Computed values

Within r2SCAN ΔSCF, an O vacancy defect next to H at an interstitial site in IGZO (InGaZnO₄) (P2/m, monoclinic) (Ga and Zn ordered in rows, charge +1, on the O site with 2 Ga at 1.88 to 2.15 Å and 2 Zn at 1.97 Å, atom: O with 2 Ga at 1.87 to 1.96 Å and 2 Zn at 2.05 to 2.20 Å, 2.6 Å from the defect) (remark: such values missed their lab check) is found to have a core-level O 1s binding-energy shift (relative to the same site in the perfect crystal) of 0.75 eV, a core-level O 1s binding-energy shift (relative to the mean over O's sites in the perfect crystal) of 1.01 eV, an initial-state part of the O 1s shift (relative to the same site in the perfect crystal) of 0.87 eV and a final-state (screening) part of the O 1s shift (relative to the same site in the perfect crystal) of -0.12 eV.